Task: estimate the r2SCAN meta-GGA result for the La-Co-Pt compound La<sub>8</sub>Co<sub>3</sub>Pt<sub>2</sub> in C2/m, #12.
Answer: Pt-site V<sub>zz</sub> -8.13 ×10²¹ V/m² and EFG asymmetry (Pt) 0.75

Q: What does r2SCAN meta-GGA give for the Au-Zn compound AuZn<sub>15</sub> in P-6m2, #187?
A: The Au-site V<sub>zz</sub> is 3.25 ×10²¹ V/m², the EFG asymmetry (Au) is 0.00, the magnitude of e²qQ/h at the Au site is 43.0 MHz and the highest pure quadrupole resonance frequency of gold is 21.5 MHz.

Task: estimate the r2SCAN meta-GGA result for the Sr-Au-Zn compound SrAu<sub>2</sub>Zn in Pnma, #62.
Answer: Au-site V<sub>zz</sub> -21.5 ×10²¹ V/m² and EFG asymmetry (Au) 0.80

Task: estimate the r²SCAN+rVV10 result for RbLiHgBr<sub>4</sub> (rubidium lithium mercury bromide) in P2<sub>1</sub>/m, #11.
Answer: Hg-site V<sub>zz</sub> 28.6 ×10²¹ V/m², EFG asymmetry (Hg) 0.92, magnitude of e²qQ/h at the Hg site 267 MHz and highest pure quadrupole resonance frequency of mercury 151 MHz

Q: What does r2SCAN meta-GGA give for Mg2Ir2In in P4/mbm?
A: The Ir-site V<sub>zz</sub> is 9.58 ×10²¹ V/m² and the EFG asymmetry (Ir) is 0.02.

Task: estimate the r²SCAN+rVV10 result for orthorhombic F<sub>6</sub>Ir.
Answer: Ir-site V<sub>zz</sub> 0.51 ×10²¹ V/m², EFG asymmetry (Ir) 0.13, magnitude of e²qQ/h at the Ir site 10.1 MHz and highest pure quadrupole resonance frequency of iridium 5.06 MHz

Q: What does r2SCAN meta-GGA give for the Ba-Sr-Ca-Pt compound BaSrCa<sub>2</sub>Pt in P4/mmm, #123?
A: The Pt-site V<sub>zz</sub> is 3.15 ×10²¹ V/m² and the EFG asymmetry (Pt) is 0.00.

Q: What does r2SCAN meta-GGA give for Y<sub>2</sub>Pt<sub>2</sub>Si (yttrium platinum silicide) in C2/c, #15?
A: The Pt-site V<sub>zz</sub> is 30.3 ×10²¹ V/m² and the EFG asymmetry (Pt) is 0.35.

Q: What does r2SCAN meta-GGA give for the Ni-Ir-Cu-Ga compound NiIrCuGa in Pmmm, #47?
A: The Ir-site V<sub>zz</sub> is -17.4 ×10²¹ V/m² and the EFG asymmetry (Ir) is 0.46.

Task: estimate the r2SCAN meta-GGA result for the Fe-Co-Ni-Pt compound FeCoNiPt in Pmmm, #47.
Answer: Ni-site V<sub>zz</sub> -0.19 ×10²¹ V/m², EFG asymmetry (Ni) 0.11, magnitude of e²qQ/h at the Ni site 0.743 MHz, Pt-site V<sub>zz</sub> 1.38 ×10²¹ V/m² and EFG asymmetry (Pt) 0.33

Task: estimate the r²SCAN+rVV10 result for LaAuBi in P63/mmc.
Answer: Au-site V<sub>zz</sub> -12.0 ×10²¹ V/m², EFG asymmetry (Au) 0.00, magnitude of e²qQ/h at the Au site 159 MHz and highest pure quadrupole resonance frequency of gold 79.6 MHz

Task: estimate the r²SCAN+rVV10 result for Tl<sub>2</sub>HgSn<sub>3</sub>Cl<sub>8</sub> (thallium mercury tin chloride) in R3m, #160.
Answer: Hg-site V<sub>zz</sub> -5.46 ×10²¹ V/m², EFG asymmetry (Hg) 0.00, magnitude of e²qQ/h at the Hg site 51.1 MHz and highest pure quadrupole resonance frequency of mercury 25.5 MHz

Task: estimate the r2SCAN meta-GGA result for LaAlIrO<sub>6</sub> (lanthanum aluminum iridium oxide) in P-31c, #163.
Answer: Ir-site V<sub>zz</sub> 4.80 ×10²¹ V/m², EFG asymmetry (Ir) 0.21, magnitude of e²qQ/h at the Ir site 94.7 MHz and highest pure quadrupole resonance frequency of iridium 47.7 MHz

Task: estimate the r2SCAN meta-GGA result for the Sr-Pt-In compound SrPt<sub>2</sub>In<sub>2</sub> in C2/m, #12.
Answer: Pt-site V<sub>zz</sub> 25.2 ×10²¹ V/m² and EFG asymmetry (Pt) 0.14

Task: estimate the r2SCAN meta-GGA result for the Pt-Au-In compound Pt<sub>2</sub>AuIn<sub>2</sub> in Immm, #71.
Answer: Pt-site V<sub>zz</sub> -19.2 ×10²¹ V/m², EFG asymmetry (Pt) 0.87, Au-site V<sub>zz</sub> 27.0 ×10²¹ V/m², EFG asymmetry (Au) 0.22, magnitude of e²qQ/h at the Au site 358 MHz and highest pure quadrupole resonance frequency of gold 180 MHz

Task: estimate the r2SCAN meta-GGA result for the Ba-Sr-Ag-Au compound BaSrAgAu in Amm2, #38.
Answer: Au-site V<sub>zz</sub> -12.9 ×10²¹ V/m² and EFG asymmetry (Au) 0.01

Task: estimate the r²SCAN+U result for CrGeIrO<sub>6</sub> in P4<sub>2</sub>nm, #102.
Answer: Ir-site V<sub>zz</sub> 24.2 ×10²¹ V/m², EFG asymmetry (Ir) 0.20, magnitude of e²qQ/h at the Ir site 478 MHz and highest pure quadrupole resonance frequency of iridium 241 MHz

Task: estimate the r2SCAN meta-GGA result for the Ti-V-Au compound TiVAu in P4/nmm, #129.
Answer: Au-site V<sub>zz</sub> -18.0 ×10²¹ V/m², EFG asymmetry (Au) 0.00, magnitude of e²qQ/h at the Au site 238 MHz and highest pure quadrupole resonance frequency of gold 119 MHz

Q: What does r2SCAN meta-GGA give for the Fe-Co-Pt compound Fe<sub>2</sub>CoPt in P4/mmm, #123?
A: The Pt-site V<sub>zz</sub> is 3.40 ×10²¹ V/m² and the EFG asymmetry (Pt) is 0.00.

Q: What does r²SCAN+rVV10 give for Hg2TeSe in I-42d?
A: The Hg-site V<sub>zz</sub> is -1.65 ×10²¹ V/m², the EFG asymmetry (Hg) is 0.51, the magnitude of e²qQ/h at the Hg site is 15.5 MHz and the highest pure quadrupole resonance frequency of mercury is 8.06 MHz.

Q: What does r2SCAN meta-GGA give for LaMgCoGe<sub>2</sub> (lanthanum magnesium cobalt germanide) in I-4m2, #119?
A: The La-site V<sub>zz</sub> is 3.06 ×10²¹ V/m², the EFG asymmetry (La) is 0.12, the magnitude of e²qQ/h at the La site is 15.2 MHz, the highest pure quadrupole resonance frequency of lanthanum is 3.26 MHz, the Mg-site V<sub>zz</sub> is -0.30 ×10²¹ V/m² and the EFG asymmetry (Mg) is 0.48.

Q: What does r2SCAN meta-GGA give for the Sc-Mg-Au compound ScMg<sub>2</sub>Au in Cmcm, #63?
A: The Au-site V<sub>zz</sub> is 14.0 ×10²¹ V/m², the EFG asymmetry (Au) is 0.09, the magnitude of e²qQ/h at the Au site is 185 MHz and the highest pure quadrupole resonance frequency of gold is 92.7 MHz.

Task: estimate the r2SCAN meta-GGA result for VMnIrGa in I-4m2.
Answer: Mn-site V<sub>zz</sub> 0.46 ×10²¹ V/m²

Task: estimate the r2SCAN meta-GGA result for Sr<sub>3</sub>Ir<sub>2</sub>O<sub>7</sub> (strontium iridium oxide) in P2/c, #13.
Answer: Ir-site V<sub>zz</sub> 22.2 ×10²¹ V/m², EFG asymmetry (Ir) 0.27, magnitude of e²qQ/h at the Ir site 438 MHz and highest pure quadrupole resonance frequency of iridium 222 MHz

Task: estimate the r2SCAN meta-GGA result for La<sub>2</sub>IrPd<sub>3</sub>Sb<sub>4</sub> (lanthanum iridium palladium antimonide) in P-4m2, #115.
Answer: Ir-site V<sub>zz</sub> -11.0 ×10²¹ V/m² and EFG asymmetry (Ir) 0.00

Q: What does r2SCAN meta-GGA give for ThOsSi<sub>3</sub> (thorium osmium silicide) in I4mm, #107?
A: The Os-site V<sub>zz</sub> is -14.2 ×10²¹ V/m² and the EFG asymmetry (Os) is 0.00.

Q: What does r2SCAN meta-GGA give for Pd8PtAl2 in C2/m?
A: The Pt-site V<sub>zz</sub> is -2.85 ×10²¹ V/m² and the EFG asymmetry (Pt) is 0.37.

Q: What does r2SCAN meta-GGA give for the Ta-Rh-Au compound Ta<sub>2</sub>RhAu in I4/mmm, #139?
A: The Ta-site V<sub>zz</sub> is 4.77 ×10²¹ V/m², the magnitude of e²qQ/h at the Ta site is 366 MHz and the highest pure quadrupole resonance frequency of tantalum is 78.3 MHz.

Q: What does r2SCAN meta-GGA give for the Ir-Cu-In compound IrCuIn<sub>4</sub> in P4/mmm, #123?
A: The Ir-site V<sub>zz</sub> is -1.33 ×10²¹ V/m², the EFG asymmetry (Ir) is 0.00, the magnitude of e²qQ/h at the Ir site is 26.2 MHz and the highest pure quadrupole resonance frequency of iridium is 13.1 MHz.

Task: estimate the r2SCAN meta-GGA result for MgRhIr<sub>2</sub>B (magnesium rhodium iridium boride) in P4/mmm, #123.
Answer: Ir-site V<sub>zz</sub> -21.9 ×10²¹ V/m², EFG asymmetry (Ir) 0.43, magnitude of e²qQ/h at the Ir site 431 MHz and highest pure quadrupole resonance frequency of iridium 222 MHz

Task: estimate the r2SCAN meta-GGA result for La4CoRh in C2/m.
Answer: Co-site V<sub>zz</sub> -1.02 ×10²¹ V/m², EFG asymmetry (Co) 0.94, magnitude of e²qQ/h at the Co site 10.3 MHz, highest pure quadrupole resonance frequency of cobalt 2.00 MHz and EFG asymmetry (Rh) 0.03

Q: What does r2SCAN meta-GGA give for MoCrRuPt in Pmmm?
A: The Ru-site V<sub>zz</sub> is -2.98 ×10²¹ V/m².